Pb3SnSTe3 (space group R3m), +2% uniaxial strain along [0001], other dimensions held by PET-OMAD-S (machine-learned potential) => softest optical mode frequency at q = 0 (negative if unstable) 28.59 cm⁻¹